Calculated properties

HSE06 predicts that PrZn₃P₃ (P6₃/mmc) has an undoped a-axis Seebeck coefficient at 300 K of -60 μV K⁻¹, an undoped a-axis Seebeck coefficient at 600 K of -72 μV K⁻¹ and an undoped a-axis Seebeck coefficient at 900 K of -85 μV K⁻¹. r2SCAN + spin-orbit coupling predicts that α-Ce(SO₄)₂·4H₂O (remark: The undoped crystal's own electrons and holes change the coefficient by 10 μV/K or more up to 10¹⁸ per cm³ at 900 K, and the second set's often at heavier doping and lower temperature too. Those values hang on the gap, and on giving electrons and holes the same relaxation time. r2SCAN usually makes a gap too narrow. HSE06 gives these bands a gap of 2.56 eV; The holes are so heavy that they may hop rather than move in bands, which the calculation assumes) has an undoped Seebeck coefficient at 600 K of 1129 μV K⁻¹. HSE06 + spin-orbit coupling gives anti-Ruddlesden-Popper Sr4Sb2O (I4/mmm) an undoped a-axis Seebeck coefficient at 600 K of -369 μV K⁻¹ and an undoped c-axis Seebeck coefficient at 600 K of -134 μV K⁻¹. r2SCAN + spin-orbit coupling gives LaAgTeS (R-3m) an undoped Seebeck coefficient at 900 K of -38 μV K⁻¹. HSE06 + spin-orbit coupling predicts that Ba₂Ag₂SbP (P-6m2) has an undoped c-axis Seebeck coefficient at 300 K of -51 μV K⁻¹. r2SCAN + spin-orbit coupling predicts that Ca4Bi2O (I4/mmm) (remark: The undoped crystal's own electrons and holes change the coefficient by 10 μV/K or more up to 10¹⁸ per cm³ at 900 K, and the second set's often at heavier doping and lower temperature too. Those values hang on the gap, and on giving electrons and holes the same relaxation time. r2SCAN usually makes a gap too narrow. HSE06 gives these bands a gap of 0.87 eV) has an undoped Seebeck coefficient at 300 K of -46 μV K⁻¹, an undoped Seebeck coefficient at 600 K of -2 μV K⁻¹ and an undoped Seebeck coefficient at 900 K of 10 μV K⁻¹. r2SCAN + spin-orbit coupling predicts that MgZn₄Se₅ (P3m1) has an undoped Seebeck coefficient at 900 K of -855 μV K⁻¹. r2SCAN + spin-orbit coupling predicts that BaCaMgTe₃ (Cmcm) has an undoped c-axis Seebeck coefficient at 900 K of 23 μV K⁻¹.